First-principles data

Crystal & Symmetry & Case & Functional & Remark & Mean outward shift of the defect site's first shell of neighbours [Å] & Largest shift of a host atom [Å] \\
\hline
rhombohedral Ca1 Li4 Mg1 Si2 & R3m & neutral antisite calcium on the lithium sublattice ($\mathrm{Ca_{Li}}$) (next to 3 Li and 3 Si), 32-atom supercell & DFT-PBEsol & - & 0.186 & 0.272 \\
orthorhombic O2 Pb1 Sn1 & Pmm2 & neutral lead vacancy ($\mathrm{V_{Pb}}$) (site 1 of 2), 24-atom supercell & rVV10 & - & 0.250 & 0.342 \\
cubic Mo1 O1 Se1 & P2$_1$3 & neutral antisite molybdenum on the selenium sublattice ($\mathrm{Mo_{Se}}$), 24-atom supercell & DFT-PBEsol & - & 0.040 & 0.333 \\
InGa3Se4 & P3m1 & neutral In vacancy, 32-atom cell & PBE+D3(BJ) & - & 0.071 & 1.232 \\
rhombohedral ordered SnSe$_{0.5}$Te$_{0.5}$ & R-3m & neutral tin vacancy ($\mathrm{V_{Sn}}$), 28-atom supercell & DFT-PBEsol & - & 0.024 & 0.159 \\
hexagonal C6 Y1 & P6$_3$/mmc & neutral yttrium vacancy ($\mathrm{V_{Y}}$), 42-atom supercell & DFT-PBEsol & - & -0.061 & 0.130 \\
orthorhombic As1 In3 N1 P1 & Imm2 & neutral indium vacancy ($\mathrm{V_{In}}$) (next to 2 N and 2 P), 30-atom supercell & DFT-PBEsol & - & -0.193 & 0.829 \\
Ru4CoNiAl6 & Cmmm & neutral Co-on-Al antisite (14-fold site), 36-atom cell & DFT-PBEsol & - & -0.019 & 0.051 \\
trigonal ordered InAs$_{0.5}$Sb$_{0.5}$ & P3m1 & neutral antisite indium on the arsenic sublattice ($\mathrm{In_{As}}$), 36-atom supercell & DFT-PBE & - & 0.102 & 0.105 \\
tetragonal Mg1 Te3 Zn2 & P-4m2 & neutral zinc vacancy ($\mathrm{V_{Zn}}$) (site 2 of 2), 24-atom supercell & DFT-PBEsol & - & -0.188 & 0.213 \\
w-BN & - & neutral antisite nitrogen on the boron sublattice ($\mathrm{N_{B}}$), 36-atom supercell & DFT-PBE & - & 0.063 & 0.326 \\
Al1 As1 & - & neutral antisite aluminum on the arsenic sublattice ($\mathrm{Al_{As}}$), 54-atom supercell & DFT-PBE & - & 0.085 & 0.085 \\
tetragonal ordered In$_{0.125}$Ga$_{0.75}$Al$_{0.125}$N & P-42m & neutral gallium vacancy ($\mathrm{V_{Ga}}$) (site 2 of 3), 32-atom supercell & DFT-PBE & - & 0.275 & 0.323 \\
monoclinic ordered Cd$_{0.2}$Zn$_{0.8}$S & Cm & neutral antisite cadmium on the zinc sublattice ($\mathrm{Cd_{Zn}}$) (site 1 of 4), 30-atom supercell & DFT-PBEsol & - & 0.152 & 0.158 \\
2H-SiC & P63mc & neutral Si vacancy, 48-atom cell & DFT-PBEsol & - & 0.154 & 0.166 \\
tetragonal O6 Pb2 Sn1 Ti1 & P4mm & neutral antisite lead on the tin sublattice ($\mathrm{Pb_{Sn}}$), 40-atom supercell & DFT-PBEsol & - & 0.064 & 0.099 \\
W2Mo2S3Se5 & P3m1 & neutral Se-on-W antisite (next to 3 S and 3 Se), 36-atom cell & PBE+D3(BJ) & - & 0.127 & 0.196 \\
monoclinic Pt3 S3 Se2 Te1 & Cm & neutral antisite selenium on the sulfur sublattice ($\mathrm{Se_{S}}$) (site 1 of 3), 27-atom supercell & PBE+D3(BJ) & - & 0.027 & 0.036 \\
BiSbTe3 & Cm & neutral Bi vacancy (site 2 of 3), 40-atom cell & PBE+D3(BJ) & - & -0.086 & 0.260 \\
tetragonal ordered W$_{0.75}$Mo$_{0.25}$Ge$_{0.25}$Si$_{1.75}$ & I4mm & neutral silicon vacancy ($\mathrm{V_{Si}}$) (next to 1 Ge, 4 Si and 5 W), 24-atom supercell & DFT-PBE & - & -0.032 & 0.170 \\
IrRhPt6 & P-6m2 & neutral Pt vacancy (site 1 of 2), 24-atom cell & DFT-r2SCAN & doubtful: the cells may differ in a second way, such as a distortion that only some of them made, so their differences needn't come from the stated change & -0.050 & 0.412 \\
tetragonal ordered Hg$_{0.5}$Cd$_{0.5}$S$_{0.5}$Te$_{0.5}$ & P-4m2 & neutral tellurium vacancy ($\mathrm{V_{Te}}$) (next to 4 Hg), 32-atom supercell & DFT-r2SCAN & - & -0.406 & 2.837 \\
GaAlS3 & R3c & neutral S vacancy, 40-atom cell & DFT-PBEsol & - & -0.117 & 0.952 \\
trigonal Cd2 Hg1 Se1 Te2 & P3m1 & neutral antisite mercury on the selenium sublattice ($\mathrm{Hg_{Se}}$), 24-atom supercell & DFT-PBEsol & - & 0.155 & 0.302 \\